We ran r2SCAN+rVV10 on a surface Ti atom (bonded to 5 N, and to F of the adsorbate; 0.1 Å below the adsorbate-free surface's top heavy atom; one of 2 alike) beside intact adsorbed CF3COOH on TiN(100) (clean surface) (adsorbed at an areal density of 0.86/nm²) (remark: at best metastable, as a reacted form is lower) and found that its shortest bond length Ti-N is 2.02 Å, its longest bond length Ti-N is 2.25 Å and its bond length Ti-F (to the adsorbate) is 2.50 Å.